Ga substituting for Al at the Σ9 (221)[1-10] symmetric tilt grain boundary in fcc Al, coverage of 1 Ga per 0.48 nm² of grain boundary, strained in tension perpendicular to the boundary at 0 K without Poisson contraction, 80-site bicrystal supercell with a smallest lateral dimension of 5.6 Å and boundaries separated by 14 Å by GGA-PBEsol (remark: not checked against measurements) → last normal stress before it first gives way 8.6 GPa
Te substituting for Cu at the Σ9 (221)[1-10] symmetric tilt grain boundary in fcc Cu, coverage of 1 Te per 0.39 nm² of grain boundary, strained in tension perpendicular to the boundary at 0 K without Poisson contraction, 80-site bicrystal supercell with a smallest lateral dimension of 5.1 Å and boundaries separated by 12 Å by r²SCAN (remark: not checked against measurements) → last normal stress before it first gives way 8.8 GPa